Formula, Space group, Case, Method, Remark, Result
Nb2Ru(001) slab, #139, film 4.8 angstroms in thickness, hybrid DFT (HSE06), -, theoretical band gap E_g 0.00 eV
BaSr2Zr2PbO9, P3m1, -, MACE-MPA-0 (machine-learned potential), doubtful: the cell and its end members may not have kept one structure, formation energy referenced to the P-3m1 phases of Ba3Zr2PbO9 and Sr3Zr2PbO9 -0.566 meV atom⁻¹
RuO2, #205, "substitutional Bi impurity at the Ru site, Bi doping level: 12.5%", r2SCAN+rVV10, -, DOS near E_F (about ±0.4 eV) 0.564 states/eV per atom
FeSi-type RuGe, -, "substitutional Ag impurity at the Ru site, substituted fraction x = 1/16", AM05, -, theoretical HOMO-LUMO gap 0.000 eV
La3AgO6(110) slab, #10, film 6.4 angstroms in thickness, HSEsol, -, ionization potential 6.34 eV
Ba3Mg2Al7, #166, "substitutional Hg impurity at the Al site (6-fold site), substituted fraction x = 1/28", DFT (r2SCAN), -, cell parameter a 6.019 Å; average distance from the dopant site to its 6 nearest neighbors 3.024 Å; ΔV/V (per-atom volumes) 0.418 %
Sr2AsI, -, "thin (11-20)-oriented layer, slab thickness of about 9 Å, surface indexed in the ordered cell", hybrid DFT (HSE06), -, ionization potential 3.81 eV
MgGa2SiN4, #121, "substitutional In impurity at the Ga site, substituted fraction x = 1/10", hybrid DFT (HSE06), -, substitution energy 1.54 eV
InAl4As3Sb2(010) slab, #8, film 6.3 angstroms in thickness, DFT (PBEsol), -, theoretical band gap E_g 0.18 eV
InSb-IV, #63, "substitutional Ru impurity at the In site (site 1 of 2), substituted fraction x = 1/12", PBEsol+DMFT, -, maximum long-time d-shell magnetic moment in the paramagnetic phase 0.117 Bohr magnetons; largest unscreened (instantaneous) d-shell local moment 1.442 Bohr magnetons
Nb2Mo3S7Se3, -, "neutral antisite Nb on the Se sublattice (site 2 of 3) in a sheet, 30-atom supercell", DFT (r2SCAN), doubtful, WF 5.90 eV
PtNi3Al6(11-20) slab, #156, film 6.1 angstroms in thickness, DFT (r2SCAN), -, mean nearest-neighbour (NN) spacing 2.411 Å; slab thickness between the outermost nuclei 4.219 Å; minimum distance between any two atoms 2.345 Å